Computed values

SrHfWO6 in P-31c, at 600 K by r2SCAN → frequency below which phonons contribute 50% of κL 49 cm⁻¹, frequency below which phonons contribute 90% of κL 154 cm⁻¹
Rh6Sn5B2 in P-62m by HSE06+SOC → carrier concentration n = p in the undoped material at 300 K 1.5e+21 cm⁻³, carrier concentration n = p in the undoped material at 600 K 1.6e+21 cm⁻³, carrier concentration n = p in the undoped material at 900 K 1.7e+21 cm⁻³
MgNi2O3(O2) in Cmcm by r²SCAN+U (remark: has imaginary modes) → maximum imaginary frequency in the phonon spectrum (given as negative) -313 cm⁻¹
Ta4N5 in I4/m, N(1s) photoemission peak, reference: TiN, in space group 225 by r2SCAN → binding energy below the Fermi energy 397.50 eV, core-level binding energy shift 0.33 eV, initial-state core-level shift 0.24 eV, final-state contribution to the core-level shift 0.09 eV
AgNb(PO4)2 in C2/m by r²SCAN+SOC (remark: The holes are so heavy that they may hop rather than move in bands, which the calculation assumes) → S (undoped, τ ∝ 1/DOS, 900 K) -998 uV/K
ScPS4 in P-1, holes by HSE06+SOC → S (600 K, doping 1e+18 cm⁻³) 697 uV/K, S (600 K, doping 1e+19 cm⁻³) 499 uV/K, S (600 K, doping 1e+20 cm⁻³) 304 uV/K, S (600 K, doping 1e+21 cm⁻³) 131 uV/K
Ti3SiO in Cmcm by r2SCAN → upper limit of the phonon spectrum 534 cm⁻¹, mean vibrational frequency 308 cm⁻¹, Debye temperature θD from the average phonon frequency 591 K, maximum phonon gap 33 cm⁻¹, zero-point energy 57.3 meV atom⁻¹, cv at 298 K 0.548 J/g·K
MgGaF5 in P212121 by r2SCAN (remark: without LO-TO splitting) → highest optical phonon frequency at Γ 640 cm⁻¹